the aqueous cleavage of the In-O bond of In(OH)2(H2O)-OZn(OH)(H2O)2 (a cluster model of an oxide of In, Ga, Zn or Sn, such as IGZO or ITO) by H2O2 (keeping its O-O bond), 3 further explicit waters, etchant at 1 mol/L, a path on which the metal first binds the new group by ωB97M-V/C-PCM//B3LYP-D4 (remark: this method missed its lab check; the change with temperature is unreliable; the metal has fewer neighbors than in many solids, so may react far more easily than its film; the metal may hold too few waters; ωB97M-V's barriers on metals are below measured ones; forms with a further bridge, which can be much lower, were left out) -> decadic logarithm of the Eyring–Polanyi rate per bond in s⁻¹ at 80 °C with etchant at 1 mol dm⁻³ 8.7
the aqueous cleavage of the Si-Si bond of Si(OH)3-SiH2PH2 (a cluster model of phosphorus-doped silicon) by F⁻, 3 further explicit waters, etchant at 1 mol/L, associative path by LC-ωPBE-D3(BJ)/SMD//B3LYP-D4 (remark: this method missed its lab check; the change with temperature is unreliable) -> decadic logarithm of the Eyring–Polanyi rate per bond in s⁻¹ at 80 °C with etchant at 1 mol dm⁻³ 1.4
Al–As bond cleavage in Al(OH)2(H2O)-AsH2 (a cluster model of AlAs) by H3PO4 in aqueous solution, plus 3 explicit H2O, etchant conc. 1 M, route beginning with attachment of the incoming group to the metal by LC-ωPBE-D3(BJ)/SMD//B3LYP-D4 (remark: this method missed its lab check; the change with temperature is unreliable; the metal has fewer neighbors than in many solids, so may react far more easily than its film; the metal may hold too few waters; ωB97M-V's barriers on metals are below measured ones) -> decadic logarithm of the Eyring–Polanyi rate per bond in s⁻¹ at 80 °C with etchant at 1 mol dm⁻³ 6.1, decadic logarithm of the Eyring–Polanyi rate per bond in s⁻¹ at 160 °C with etchant at 1 mol dm⁻³ 7.1
cleavage of the Cd–S bond by aqueous OH⁻ in the Cd(OH)(H2O)2-SH cluster model of CdS, extra explicit H2O: 3, etchant: 1 mol/L, reaction type: hydrolysis by PBE0-D3(BJ)/SMD//B3LYP-D4 (remark: this method missed its lab check; the change with temperature is unreliable; the metal has fewer neighbors than in many solids, so may react far more easily than its film; the metal may hold too few waters; ωB97M-V's barriers on metals are below measured ones) -> decadic logarithm of the Eyring–Polanyi rate per bond in s⁻¹ at 80 °C with etchant at 1 mol dm⁻³ 3.8
the aqueous oxidation of the Si-Sn bond of SiH2(OH)-SnH3 (a cluster model of SiGeSn) by H2O2, 3 further explicit waters, etchant at 1 mol/L, multistep oxidation by PBE0-D3(BJ)/SMD//B3LYP-D4 (remark: this method missed its lab check; the change with temperature is unreliable) -> decadic logarithm of the Eyring–Polanyi rate per bond in s⁻¹ at 80 °C with etchant at 1 mol dm⁻³ 0.9
cleavage of the Si–O bond by aqueous HF2⁻ in the SiF3-OSi(OH)3 cluster model of SiO2, 6 extra explicit H2O, [etchant] = 1 M, associative pathway by r²SCAN-D4/SMD//B3LYP-D4 (remark: this method missed its lab check; the change with temperature is unreliable) -> decadic logarithm of the Eyring–Polanyi rate per bond in s⁻¹ at 80 °C with etchant at 1 mol dm⁻³ 8.6
Si-H cleavage reaction between the OH⁻ anion and SiGe in aqueous media (cluster model: SiH(GeH3)F-H), 3 extra explicit H2O, [etchant] = 1 M, associative pathway by PBE0-D3(BJ)/SMD//B3LYP-D4 (remark: this method missed its lab check; the change with temperature is unreliable; rough, as its top isn't a saddle) -> decadic logarithm of the Eyring–Polanyi rate per bond in s⁻¹ at 80 °C with etchant at 1 mol dm⁻³ 6.7
cleavage of the SiH2-Si back bond (the Si-Si bond) by aqueous F⁻ and NH4⁺ on an edge of a ten-atom Si cluster capped with H, representing a Si(100) face, associative mechanism, 3 additional explicit waters, preformed etchant complex at 1 mol/L by LC-ωPBE-D3(BJ)/SMD//B3LYP-D4 (remark: this method missed its lab check; the change with temperature is unreliable) -> log10 of the Eyring rate constant per bond (s⁻¹) at 80 °C and 1 M preassociated etchant -6.3